First-principles data

[TASK] O vacancy with 2 of its neighboring O swapped for 2 N, near the a-HfO₂/a-SiO₂ interface, in the amorphous HfO₂, 0.3 Å away from interface 1 (remark: one site in one model; a metastable level in HSE06; involves a charge at which two N have bonded as N2 or its anion; includes a wider rearrangement of the stack; its depth differs with its charge; the same calculation in HSE06 missed its lab check): E(+2/+1) − EV, with EV of amorphous HfO₂ = 1.82 eV